DFT results

According to SG4, In2B3As3Sb2 (Imm2) (remark: doubtful: it includes the strain energy of another functional's geometry) has a formation energy of 0.31 eV per atom.
According to PET-OMat-S (machine-learned potential), Co1 Hf2 Mg1 (F-43m) (remark: without LO-TO splitting) has a highest zone-center phonon frequency of 280 cm⁻¹.
At the DFT (PBEsol) level, Ni2CuIn2 (P3m1) (remark: without LO-TO splitting) shows a highest zone-center phonon frequency of 258 cm⁻¹.
According to r2SCAN+D3(BJ), PtNb2Se6 (C2/m) (+1.6% biaxial strain in the (010) plane, other dimensions held) has a mean distance to the nearest neighbour of 2.532 Å, a shortest distance from Se to its first shell of neighbours of 2.457 Å and a longest distance from Se to its first shell of neighbours of 2.764 Å.
At the DD-r2SCANH level, Ca1 O6 V2 (C2/m) (+1.2% biaxial strain parallel to (001)) shows a calculated smallest direct gap of 5.511 eV.
At the DFT-LDA level, As4 Ga3 In5 N4 (R3m) (remark: doubtful: it includes the strain energy of another functional's geometry) shows a formation energy of -0.14 eV per atom.
At the HSE06 hybrid DFT level, Zr2TiCo3Cu6 (Cmmm) shows a calculated band gap of 0.00 eV.
At the r2SCAN meta-GGA level, Sn9Si7 (P3m1) (-1.5% biaxial strain in the (0001) plane) shows a calculated band gap of 0.00 eV.